DFT results

Ta₂Mn₃Ge (R3̄m), neutral vacancy on the Ge sublattice (V_Ge), supercell of 24 atoms | r²SCAN+rVV10 | density of states within about 0.4 eV of the Fermi energy: 0.819 states/eV per atom | spin polarization ratio near the Fermi energy: -0.71 % | net magnetic moment of the simulation cell (spin only): 20.03 Bohr magnetons | max. atomic spin moment m_s: 2.426 Bohr magnetons
TiNbW₂N₄ (Amm2), F incorporated on the N sublattice (F_N) (next to 2 Nb, 1 Ti and 3 W), 1 of 12 replaced | HISS | density of states within about 0.4 eV of the Fermi energy: 0.177 states/eV per atom